Within optB88-vdW, C substituting for N (site 1 of 3) in HfZr5N6 [P-6m2] (16.7% C) is found to have a density of states within about 0.4 eV of the Fermi level of 0.271 states/eV per atom.